DFT results

When C16H13N3O4S2 in P-1 is calculated with r2SCAN+rVV10, the electron effective mass is 30.00 m_0.
We ran r2SCAN+U on the manganese titanium oxide MnTiO3 in C2/m and found that its electron effective mass is 2.30 m_0.
We ran r2SCAN+U+rVV10 on Rb2MnGeCl6 in Fm-3m and found that its electron effective mass is 0.50 m_0.
When the lead mercury indium iodide PbHgIn2I4 in C2/m is calculated with r2SCAN+rVV10, the electron effective mass is 0.33 m_0.
When CaSn2S3 in I4/mmm is calculated with r²SCAN, the electron effective mass is 0.23 m_0.
When the potassium sodium zirconium selenide KNa3Zr2Se6 in C2/m is calculated with r2SCAN+rVV10, the electron effective mass is 1.10 m_0.
We ran r²SCAN on the strontium lutetium copper sulfide SrLuCuS3 in Cmcm and found that its electron effective mass is 0.59 m_0.
We ran r²SCAN on CsVO3 in Pbcm and found that its electron effective mass is 7.20 m_0.
We ran r2SCAN+rVV10 on C4H3N3O in Pna21 and found that its electron effective mass is 3.50 m_0.
When Cs3NbTe2S2 in Fmm2 is calculated with r2SCAN+rVV10, the electron effective mass is 1.10 m_0.
When SrZn(OH)4·H2O in P-1 is calculated with r²SCAN, the electron effective mass is 0.47 m_0.
We ran r²SCAN on the thorium sulfide ThS2 in Fm-3m and found that its electron effective mass is 1.40 m_0.
When La4Cu4O4Se3S in P4mm is calculated with r²SCAN, the electron effective mass is 0.62 m_0.
When the rubidium sodium rhodium hydride RbNa2RhH6 in P-3m1 is calculated with r²SCAN, the electron effective mass is 0.65 m_0.
We ran r²SCAN on Mg2Be3(PO4)3(OH)·6H2O in P63 and found that its electron effective mass is 0.52 m_0.
When Cd(BrO3)2·2H2O in P212121 is calculated with r2SCAN+rVV10, the electron effective mass is 2.70 m_0.
We ran r2SCAN+rVV10 on the potassium cerium titanium sulfide K4Ce3TiS8 in R-3m and found that its electron effective mass is 2.40 m_0.
We ran r2SCAN+rVV10 on C14H16N2OS in P21 and found that its electron effective mass is 23.00 m_0.
We ran r2SCAN+rVV10 on SrAu2SiS4 in I222 and found that its electron effective mass is 0.31 m_0.
When Tm3O4Cl in Cmcm is calculated with r²SCAN, the electron effective mass is 0.46 m_0.
We ran r²SCAN on the magnesium silicide Mg9Si5 in R-3 and found that its electron effective mass is 0.31 m_0.
When the strontium palladium titanium oxide Sr2PdTiO6 in P21/c is calculated with r²SCAN, the electron effective mass is 0.42 m_0.
When the lanthanum nickel ruthenium oxide La2NiRuO6 in R-3 is calculated with r2SCAN+U, the electron effective mass is 2.00 m_0.
When the sodium gold arsenide Na5AuAs2 in R-3m is calculated with r²SCAN, the electron effective mass is 0.55 m_0.